Simulation summary

crystal	symmetry	theory	mass density [g/cm^3]	formation energy ΔEcp relative to the most competing phases [meV per atom]	cohesive energy [eV atom⁻¹]
orthorhombic TlAsO3	Pbcm	DFT-PBE	5.86	36	3.95